crystal  system  method  remark  result
free-standing (100) slab of monoclinic (P21/c) Hf0.5Zr0.5O2 with 6 cation layers  cations ordered in alternating Hf and Zr planes, 3 H2O per surface, in-plane cell area 27 Å²  r2SCAN on r2SCAN+rVV10 geometries  not checked against measurements; some molecules are loosely bound and turn easily; sensitive to the arrangement of H  magnitude of the difference between its faces' vacuum levels 0.02 eV
substrate-free ZrO2 film 8 cation layers thick, cut parallel to the (011) plane of the antipolar Pbca crystal  planes indexed using lattice constants 10.1, 5.3, 5.1 Å, after adsorption of 6 H2O on each face of the 74 Å² cell  r2SCAN+rVV10  not checked against measurements; sensitive to the arrangement of H  magnitude of the difference between its faces' vacuum levels 0.01 eV; change in ionisation energy from the bare film (from the bulk band edge, mean of both faces) -0.84 eV